## cubic In2GeF6 (Fm-3m)
r2SCAN results
V/N: 17.2 Å³/atom

## Hf5In3P (P63/mcm)
r2SCAN results
free-carrier plasma frequency: 2.96 eV
root-mean-square Fermi velocity: 3.83 ×10⁵ m/s
electrical resistivity times electron MFP: 22.3 ×10⁻¹⁶ Ω m²
smallest principal plasma frequency: 2.13 eV
plasma frequency along the direction where it is highest: 4.16 eV
resistivity scaling figure of merit ρλ for the best axis: 11.9 ×10⁻¹⁶ Ω m²